DFT results

Cs2F5OSb(1 0 0) slab (space group I4mm), t_film = 12.6 Å; HSE; ionization energy: 7.12 eV
Bi2Ge2Se5 (space group P-3m1), two-dimensional (2D) nanosheet, 1-layer slab; HSE; conduction band minimum below the vacuum level: 4.77 eV
Co2AgAl intermetallic (space group P-6m2), (11-20) facet, t_film = 6.7 Å; HISS; workfunction: 4.23 eV
CaSc2Cu9 intermetallic (space group C2/m), V(Sc)[0], 36-atom simulation cell; HSE (remark: doubtful: the k-mesh, or the interpolation on it, may be too coarse); N(E) within ~0.4 eV of EF: 0.432 states/eV per atom
SrAl4O7 (space group C2/c), S substituting for O (site 4 of 4), 1 in 14; HSE; theoretical largest spacing between adjacent energy levels near the Fermi level: 5.213 eV; theoretical energy of the lowest unoccupied state relative to the highest occupied state: 5.213 eV; vs experiment: SrAl4O7 (C2/c): optical gap = 5.11 eV (powder, doped with 15% Dy3+, combustion synthesis, UV absorption)
La2PtSe (space group R-3m), S substituting for Se, 1 in 7; r²SCAN; cell length a: 4.208 Å; c-axis length: 22.27 Å; average nearest-neighbor distance at the 6-coordinate dopant site: 3.103 Å; volumetric strain based on volume per atom: -0.684 %
calcium lanthanum oxide (CaLa2O4) (space group Fd-3m), N(O), on 1 of 32 sublattice sites; r2SCAN+D4; total magnetic moment per cell: 1 μ_B; largest single-site spin moment (m_max): 0.787 μ_B
TiPt2Al4 intermetallic (space group R-3m), (10-11) facet, t_film = 10.9 Å; GGA-PBEsol; magnetic moment per atom: 0.00 μB per atom
ReS2Te2W (space group Cm); r2SCAN+D3(BJ); volume: 21.6 Å3/atom
Ti4Nb3Pd intermetallic (space group Pmmm); HSE; N(E) within ~0.4 eV of EF: 1.152 states/eV per atom
scandium tin oxide (Sc3SnO) (space group C2/m), Bi(Sn), on 1 of 6 sublattice sites; HSE; N(E) within ~0.4 eV of EF: 0.477 states/eV per atom
Cr2AgS4 (space group C2/m), (001) surface, 15.8 Å film; HSE; magnetic moment per atom: 0.71 μB per atom